Computed values

According to MACE-MPA-0 (machine-learned potential), InGaPSb (Pmm2) has a volume per atom of 28 Å³ per atom.